{"compound": "ReSSe", "space_group": "P-3m1", "method": "optB88-vdW", "E_form [eV/atom]": -0.3}
{"compound": "Al4Te", "space_group": "P42/nmc", "method": "PET-OMat-S (machine-learned potential)", "E_form [eV/atom]": 0.2}